According to MACE-MPA-0 (machine-learned potential), Ca3Ga2O6 (I4/mmm) (at 6 GPa) has a volume of 12.2 Å³/atom.

According to vdW-DF3-opt2, NaAgIn2S4 (I-4) has a volume of 25.6 Å³/atom.